DFT results

Q: What does LAK on r2SCAN geometries give for an In atom (bonded to 6 O; 3.46 Å from the defect) at interstitial H (charge -1; as H on metal; nearest metals Zn at 1.7 Å, Zn at 1.7 Å, Zn at 2.4 Å, Zn at 2.5 Å and Zn at 3.0 Å) in non-crystalline InGaZnO4 formed by cooling at 270 kelvin per picosecond (remark: such values missed their lab check, which had only other elements; a learned potential made the glass; usually not the lowest form at this charge)?
A: The ¹¹⁵In NMR quadrupolar coupling parameter C_Q is -199 MHz.

Q: What does one-shot HSE06 on r2SCAN+rVV10 orbitals and geometries give for a free-standing Hf0.5Zr0.5O2 slab (parent phase: tetragonal P42/nmc, orientation: (100), cation layers: 8) (indices in the a, b, c = 3.6, 3.6, 5.2 Å setting, Hf/Zr alternating plane by plane, after adsorption of 1 H2O per side per 37 Å² cell) (remark: not checked against measurements; it may have no barrier to the lower form; sensitive to the arrangement of H; only metastable; the k-mesh can miss a band edge)?
A: The ionisation energy on the higher-vacuum-level side is 8.40 eV, the IE (lower-E_vac face) is 7.36 eV, the electron affinity of the surface with the higher vacuum level is 2.70 eV, the electron affinity of the surface with the lower vacuum level is 1.65 eV and the calculated bandgap (counting any surface states) is 5.70 eV.